DFT results

compound; space group; case; functional; volume [Å³/atom]
ordered Na₀.₅Li₀.₅GaSe₂; I4̄; -; DFT-PBEsol; 24.9
MgAg2SnTe4; P-42m; -; SevenNet-l3i5 (machine-learned potential); 34.5
InAl₄N₂Sb₃; R3m; -; HSEsol; 21.4
YSc3In2N6; P3m1; +3% biaxial strain in the (10-10) plane; r²SCAN-L; 12.9
NiCuTe; F4̄3m; -3% isotropic strain within the (001) plane; optB86b-vdW; 16.5
RbAlPH; P6₃mc; +1.5% isotropic strain within the (0001) plane; DFT-PBEsol; 21.7
RhVO₄; I4₁md; -; DFT-PBEsol; 10.0
CuPt-ordered GaP₀.₅As₀.₅; -; -; TM; 21.2
Ag2AlGaSe2Te2; C2; -; PET-MAD-S 1.6 (machine-learned potential); 27.6
TaNbWSi₆; P2; -; BEEF-vdW; 14.3
Sr₆S₅Se; C2/m; -; PET-OMAD-S (machine-learned potential); 27.1
ordered Ga₀.₂Al₀.₈N; I4/m; under 16 GPa pressure; PET-OMat-S+D3(BJ) (machine-learned potential); 8.0